Calculated properties

Compound, System, Theory, Remark, Result
H-covered diamond(001)-2×1, "neutral N atom on C's site, 1.01 nm² surface cell", r2SCAN+rVV10, this method missed its lab check; a carrier lies partly on the slab's underside; includes a rearrangement of the surface, "E_seg(9→2), negative = favourable -0.44 eV; E_seg, 9th → 3rd layer, between dimer rows (negative if favorable) -0.09 eV; energy of the atom in the third layer under a dimer row relative to the ninth layer -0.80 eV; layer-9-to-layer-4 segregation energy, inter-row position, negative values favour segregation -0.22 eV"
clean 2×1 Si(001) with all top-layer sites occupied by phosphorus, "neutral Ge atom on Si's site, 2.36 nm² surface cell", rev-vdW-DF2//r2SCAN+rVV10, r2SCAN+rVV10 missed its lab check, "E_seg(9→2), negative = favourable -0.02 eV; E_seg, 9th → 3rd layer, between dimer rows (negative if favorable) -0.09 eV; energy of the atom in the third layer under a dimer row relative to the ninth layer 0.07 eV; layer-9-to-layer-4 segregation energy, inter-row position, negative values favour segregation -0.07 eV; segregation energy from the ninth to the fourth atomic layer (under a dimer row), negative if favourable 0.06 eV; segregation energy from the ninth to the sixth atomic layer, negative if favourable 0.00 eV"
clean 2×1 Si(001) with all top-layer sites occupied by arsenic, "neutral P atom on Si's site, 2.36 nm² surface cell", rev-vdW-DF2//r2SCAN+rVV10, r2SCAN+rVV10 missed its lab check, "E_seg(9→2), negative = favourable 0.32 eV; E_seg, 9th → 3rd layer, between dimer rows (negative if favorable) 0.27 eV; energy of the atom in the third layer under a dimer row relative to the ninth layer -0.15 eV; layer-9-to-layer-4 segregation energy, inter-row position, negative values favour segregation 0.18 eV; segregation energy from the ninth to the fourth atomic layer (under a dimer row), negative if favourable -0.07 eV; segregation energy from the ninth to the sixth atomic layer, negative if favourable 0.01 eV"
clean 2×1 Si(001) with all top-layer sites occupied by phosphorus, "neutral C atom on Si's site, 2.36 nm² surface cell", r2SCAN+rVV10, this method missed its lab check, "E_seg(9→2), negative = favourable 0.97 eV; E_seg, 9th → 3rd layer, between dimer rows (negative if favorable) 0.89 eV; energy of the atom in the third layer under a dimer row relative to the ninth layer -1.09 eV; layer-9-to-layer-4 segregation energy, inter-row position, negative values favour segregation 0.50 eV; segregation energy from the ninth to the fourth atomic layer (under a dimer row), negative if favourable -0.63 eV; segregation energy from the ninth to the sixth atomic layer, negative if favourable -0.03 eV"
H-terminated Si(001)-(2×1), "neutral N atom on Si's site, 2.36 nm² supercell", rev-vdW-DF2//r2SCAN+rVV10, r2SCAN+rVV10 missed its lab check; includes a rearrangement of the surface; the dopant has lost some of that site's bonds, segregation energy from the ninth atomic layer to the second atomic layer (negative if favourable) -0.78 eV
clean 2×1 Si(001) with all top-layer sites occupied by germanium, "neutral C atom on Si's site, 2.36 nm² surface cell", r2SCAN+rVV10, this method missed its lab check, "E_seg(9→2), negative = favourable -0.09 eV; E_seg, 9th → 3rd layer, between dimer rows (negative if favorable) 0.22 eV; energy of the atom in the third layer under a dimer row relative to the ninth layer -0.64 eV; layer-9-to-layer-4 segregation energy, inter-row position, negative values favour segregation 0.17 eV; segregation energy from the ninth to the fourth atomic layer (under a dimer row), negative if favourable -0.56 eV; segregation energy from the ninth to the sixth atomic layer, negative if favourable -0.06 eV"